PBEsol on HSE06 geometries gives an O vacancy (charge +2; 2.9 Å into the amorphous Al2O3 from the interface at the N face (000-1) of Al0.25Ga0.75N; nearest its centre are Al at 2.2 Å, O at 2.2 Å and Al at 2.3 Å) in a stack of Al$_2$O$_3$/Al$_{0.25}$Ga$_{0.75}$N(0001) stack (remark: atoms' shifts narrowly missed their lab check; one small model of the interface; the glass has partly ordered; includes a wider rearrangement of the stack; atoms move off their sites) an initial-state Al 2p binding-energy shift caused by the defect (one atom 3.4 Å from the defect's centre) of 1.89 eV, an initial-state Al 2p binding-energy shift caused by the defect (one atom 3.5 Å from the defect's centre, the lower in value of 2 sorts there) of 1.11 eV, an initial-state Al 2p binding-energy shift caused by the defect (one atom 3.5 Å from the defect's centre, the higher in value of 2 sorts there) of 1.50 eV and an initial-state Al 2p binding-energy shift caused by the defect (one atom 3.6 Å from the defect's centre) of 0.87 eV.
harmonic transition-state theory on rev-vdW-DF2 gives the reaction of adsorbed Rh(CH$_2$CHCH$_2$)$_3$ with adsorbed O to give adsorbed Rh(CH$_2$CHCH$_2$)$_2$ and adsorbed CH$_2$CHCH$_2$O on Rh(111) pre-covered with 5.1 O atoms per nm² (simulation cell of 1.57 nm² in the surface plane) (remark: this method missed its lab check on clean surfaces' barriers; the barrier may be too high, as the path starts above the reactants' lowest state; the barrier may be too low, as DFT didn't follow the whole path; DFT didn't follow the whole path; may be too fast, as any rise to the separated fragments isn't counted) a log10 of the forward rate constant in s⁻¹ (200 °C, per site at unit coverages) of -9.2, a log10 of the forward rate constant in s⁻¹ (300 °C, per site at unit coverages) of -5.4 and a log10 of the forward rate constant in s⁻¹ (400 °C, per site at unit coverages) of -2.7.
rev-vdW-DF2//r²SCAN+rVV10 predicts that MoCl5 adsorbed on a full inhibitor layer of tris(dimethylamino)(methyl)silane (bound by SiMe(NMe2)3 → SiC5H15N2* + C2H6N*; 1.3 per nm²) on bare Mo(110) (1.54 nm² cell) (remark: not checked against measurements; the adsorbed precursor is ionized, so this holds only at about one per cell) has a molecular adsorption energy (negative if bound) of -1.85 eV.
ωB97M-V//ωB97X-D3(BJ) gives Al(NCO)⁺ formation from gas-phase AlCl(NCO) (e⁻ + AlCl(NCO) → Al(NCO)⁺ + Cl + 2e⁻) (remark: not checked against measurements) a thermochemical threshold energy at 0 K of 12.10 eV.
PBE0-D3(BJ) predicts that the gas-phase reaction SiBr2(CH3)2 → SiBr(CH2)(CH3) + HBr (remark: not checked against measurements) has a reaction enthalpy at 298 K of 329.2 kJ/mol and a reaction entropy at 298 K and 1 bar of 154 J/(mol K).
r²SCAN predicts that a Ca substitutional on W in O$_3$W (P2$_1$/c) has a unpaired electrons (charge -3) of 1 and a unpaired electrons (charge -4) of 0.0.
r²SCAN predicts that N on O's site in amorphous In-Ga-Zn oxide (In:Ga:Zn = 1:1:4) (at an O site originally bonded to Ga at 1.82 Å, Zn at 1.89 Å, Zn at 1.92 Å, Fermi level at the conduction band minimum, against ½N2 and ½O2) (remark: a learned potential made the glass; not checked against measurements, and a related check on crystals missed; one site in one model; the holes would rather be in the valence band) has a formation energy (charge +1) of 5.80 eV.
ωB97X-D3(BJ) gives gaseous Me2CO⁺ (doublet, cation of: acetone) a zero-point energy of 2.240 eV.
r²SCAN predicts that an O atom (bonded to 2 Ga and 1 Zn; 2.48 Å from the defect) at an O vacancy holding one H (charge -1; as H on metal; the missing O was bonded to 3 Ga; nearest metals Ga at 1.9 Å, Ga at 2.4 Å, Ga at 2.5 Å, Ga at 2.7 Å and Zn at 3.4 Å) in melt-quenched amorphous InGaZnO$_4$ (quench rate 3 K/ps) (remark: not checked against measurements; a learned potential made the glass; it may ionize in a larger cell; metals trap two of the electrons, and in HSE06 such forms are almost never as stable as charge +1; without the cell's charged background, about 0.2 eV higher per unit of positive charge; with the core hole its sign may differ) has an initial-state O 1s binding-energy shift (relative to its element's mean in the defect-free film) of 0.05 eV and an initial-state O 1s binding-energy shift (relative to the same atom without the defect) of -0.19 eV.
rev-vdW-DF2 gives an ordered monolayer of the sulfonic acid C12H26O3S (R-SO3H → RSO3* + H*, R = dodecyl, H* on a surface anion) on pristine (001) facet of monoclinic-phase HfO$_2$ (1-molecule cell, 3.79 molecules/nm²) a number of gauche bonds in the tails of 0 per cell, a mean number of bonds to the surface of 3 per molecule and a mean bond length from the molecule's O to the surface's Hf of 2.36 Å.
ωB97M-V//ωB97X-D3(BJ) predicts that the gas-phase dissociative electron attachment e⁻ + RuMeF3 → RuF3⁻ + CH3 (remark: not checked against measurements; a ground state's spin is unsure) has a thermochemical threshold energy at 0 K of -0.97 eV.
PBE0-D3(BJ) on r²SCAN+rVV10 geometries predicts that the reaction Si-O + NH3 → Si-NH2 + H-O of one molecule with one Si-O bond in amorphous Si2N2O (lowest found in a search over such bonds) (remark: barely checked against measurements; a learned potential made the glass; probably about 0.2 eV too low, to judge by coupled cluster on molecules; the attacked bond doesn't fully break) has a transition-state energy (relative to the free gas and the empty glass) of 0.24 eV.
r²SCAN gives an In atom (neighbours O at 2.05, 2.15, 2.19, 2.19, 2.35 and 2.64 Å; nearest metal Ga at 3.04 Å; 3.16 Å from the defect) at interstitial H (charge +1; as a hydroxyl; nearest metals In at 2.5 Å, In at 2.7 Å, In at 2.7 Å, Ga at 2.8 Å and Ga at 2.9 Å) in a-InGaO (In:Ga = 3:1) (remark: such values missed their lab check, which had only other elements; a learned potential made the glass; includes a lasting rearrangement of the glass) a quadrupole coupling C_Q of ¹¹⁵In of 329 MHz and a field-gradient asymmetry η of 0.70.
ωB97M-V//ωB97X-D3(BJ) gives the gas-phase dissociative electron attachment e⁻ + Ir(allyl)(CO)2 → Ir(CO)2 + allyl⁻ (remark: not checked against measurements) a thermochemical threshold energy at 0 K of 2.87 eV.
r²SCAN+rVV10 gives the reaction Mo(CO)6 → Mo(CO)5* + CO at a full inhibitor layer of butanoic acid (bound by nPrCOOH + NH2* → C4H7O2* + NH3; 4.3 per nm²), less one molecule per cell, on amorphous Si$_3$N$_4$ with 4.3×10¹⁴ cm⁻² NH$_2$ and 4.3×10¹⁴ cm⁻² NH (lateral cell area: 1.16 nm²) (remark: not checked against measurements; an unconfirmed saddle; its edge-sharing tetrahedra may be unusually reactive; one patch of a glass that a learned potential made; the slab has a lower form) a transition-state energy (relative to the separated reactants) of 1.06 eV, an activation barrier (from the adsorbed state) of 1.71 eV and a shift of the transition-state energy by the inhibitor (inhibited less uninhibited surface, each at its best site) of 0.52 eV.
HSE06 + Boltzmann transport with a constant mean free path gives fluorite-type Al$_2$Pt (structure optimized with r2SCAN) (remark: the same calculation in r2SCAN missed its lab check) an apparent carrier density from the size of the mean Hall coefficient at 295 K of 12.0 ×10²² cm⁻³ and a Hall mobility at 295 K per nm of mean free path of 0.640 cm²/(V s).
ωB97M-V//r²SCAN+rVV10 predicts that the reaction O-H* + SnMe4 → O-SnMe3* + CH4 (first ligand exchange) on hydroxylated β-Ga2O3(010), with 5.8 terminal OH and 5.8 bridging OH per nm² (1.37 nm² cell) (remark: not checked against measurements) has an adsorption energy before reaction (negative if bound) of -0.64 eV, a reaction energy (from the separated reactants to the separated products) of -1.01 eV, a reaction energy (from the separated reactants to the separated products, at the best site found) of -1.13 eV, a reaction energy (from the separated reactants to the adsorbed products, before desorption) of -1.26 eV and a desorption energy of the gaseous product of 0.24 eV.
GGA-PBEsol predicts that the asymmetric 54.0° grain boundary (-2 -11 8)/(-4 -1 2) (Σ63) in L12 Al3Sc (remark: not checked against measurements) has a grain boundary energy of 1.13 J/m².
HSE06 + Boltzmann transport with a constant relaxation time predicts that Ge$_3$Ir$_2$Lu$_3$ (Cmcm) (crystal structure from r²SCAN, cell edges a, b, c in order of increasing length) (remark: the same calculation in r2SCAN missed its lab check on Hall coefficients for a constant mean free path; the mean Hall coefficient's sign depends on the scattering that is assumed; so anisotropic that a polycrystal's value can lie far from the mean) has an ordinary weak-field Hall coefficient at 295 K (negative if electron-like) (field along a) of -2.73 ×10⁻¹⁰ m³/C, an ordinary weak-field Hall coefficient at 295 K (negative if electron-like) (field along b) of 3.62 ×10⁻¹⁰ m³/C, an ordinary weak-field Hall coefficient at 295 K (negative if electron-like) (field along c) of 6.98 ×10⁻¹⁰ m³/C and an ordinary weak-field Hall coefficient at 295 K (negative if electron-like) (averaged over directions) of 2.62 ×10⁻¹⁰ m³/C.
rev-vdW-DF2 predicts that Ta_Si in TaSi$_2$(10-12) (Si-terminated, top-plane site) has a height of Ta above the clean surface's top atoms of 0.29 Å, a displacement of Ta from the lattice site of 0.70 Å, a distance from Ta to the nearest Si of 2.53 Å, a distance from Ta to the nearest Ta of 2.63 Å, a Bader charge of Ta of 0.30 e and a largest displacement of a host atom of 0.19 Å.
r²SCAN gives an O atom (bonded to 1 In and 2 Ga; 3.89 Å from the defect) at interstitial H (charge +1; as a hydroxyl; nearest metals Zn at 2.5 Å, Zn at 2.5 Å, In at 2.5 Å, Ga at 2.8 Å and Ga at 2.8 Å) in amorphous phase of In-Ga-Zn-O with 4:2:3 cation stoichiometry (remark: not checked against measurements; a learned potential made the glass; without the cell's charged background, about 0.2 eV higher per unit of positive charge; with the core hole its sign may differ) an initial-state O 1s binding-energy shift (relative to its element's mean in the defect-free film) of -0.18 eV and an initial-state O 1s binding-energy shift (relative to the same atom without the defect) of -0.02 eV.
r²SCAN-D4//ωB97X-D3(BJ) gives the gas-phase reaction WCl5 + Si(OH)(OSiH3)3 → W(OH)Cl4 + SiCl(OSiH3)3 (second reactant: a molecular model of a lone silanol; surface modeled: silica) (remark: not checked against measurements; strong spin-orbit coupling is left out) a reaction enthalpy at 298 K of -0.5 kJ/mol.
r²SCAN+rVV10 gives the reaction Si3H8(g) → Si2H5* + SiH3* (dissociative adsorption) at the two atoms of one dimer (bare Ge and bare Ge) on otherwise hydrogen-terminated Si(001) 2x1 surface (2.36 nm² slab cell) (remark: not checked against measurements) an adsorption energy before reaction (negative if bound) of -0.57 eV and a reaction energy (from the separated reactants to the product) of -2.31 eV.
r²SCAN gives O solute in the Σ19 (331)/[1-10] symmetrical tilt grain boundary of fcc Cu (area per solute atom of 1.11 nm²) (remark: this method missed its lab check) a segregation energy from an interstitial site in bulk Cu (negative if bound) (most stable site) of -1.04 eV.